- Zn$_{3}$BeS$_{4}$ (I-42m, tetragonal): HSE formation energy from the elements -1.02 eV atom⁻¹
- Ir$_{6}$Zr$_{2}$HfSc$_{3}$ (Cmmm, orthorhombic): r²SCAN formation energy from the elements -1.02 eV atom⁻¹
- InSbS (C2/m, monoclinic): r2SCAN+D4 (remark: doubtful: it includes the strain energy of another functional's geometry) formation energy from the elements -0.47 eV atom⁻¹
- Ta5Mn4Fe (P4/mmm): GGA-PBEsol formation energy from the elements -0.26 eV atom⁻¹